First-principles data

BiSbSe2Te, 2D slab, 180°-twisted bilayer, Se-on-Se stacking / HSE06 (remark: doubtful: the result may have an error that comes from the set-up or the analysis) / E_vac − E_CBM: 4.73 eV
PbSb2Te4, 2D slab, bilayer, parallel stacking, Te over Te / PBE / E_vac − E_CBM: 4.31 eV